Calculated properties

revTPSS gives As2 Ca1 Mo2 in I4/mmm a density of states within about 0.2 eV of the Fermi level of 0.672 states/eV per atom.